First-principles data

| Compound | Space group | Functional | Result |
|---|---|---|---|
| NASICON-type AgHf2(PO4)3 | - | r2SCAN | shear modulus 50.1 GPa; Young's modulus 132 GPa; Poisson ratio 0.32; density 4.87 g/cm³; hydrostatic bulk modulus 123 GPa; universal anisotropy index 0.30 |
| RuRh2Pt | P4/mmm, no. 123 | r2SCAN | bulk modulus 293 GPa |